Computed values

Task: estimate the r2SCAN meta-GGA result for In_Hf–In_Hf in monoclinic hafnia (charge 0) (remark: such values missed their lab check, which had only other elements).
Answer: ΔEB(Hf 4f) w.r.t. perfect bulk (initial-state approx., 1 atom, 3.4 Å from defect center) 0.19 eV, ΔEB(Hf 4f) w.r.t. perfect bulk (initial-state approx., 1 atom, 4.2 Å from defect center) 0.20 eV and Hf 4f core-electron binding energy shift ΔCEBE referenced to defect-free bulk (initial-state model, mean of 2 atoms at a distance of 4.5 Å from the defect centre) -0.03 eV